| Crystal | Case | Functional | Remark | Result |
|---|---|---|---|---|
| gaseous NHMe | name: methylaminyl radical | ωB97M-V//ωB97X-D3(BJ) | - | EA_ad 0.39 eV |
| an isolated pair of neutral Mo and Pt atoms | lowest electronic state found, relative to the separate atoms | scalar-relativistic Hartree-Fock | not checked against measurements; lacks spin-orbit coupling, which matters here | energy relative to the separated atoms at R = 1.1 Å 153.1 eV; energy relative to the separated atoms at R = 1.2 Å 95.43 eV; energy relative to the separated atoms at R = 1.3 Å 59.98 eV; energy relative to the separated atoms at R = 1.4 Å 38.15 eV; energy relative to the separated atoms at R = 1.5 Å 24.43 eV; energy relative to the separated atoms at R = 1.6 Å 16.01 eV |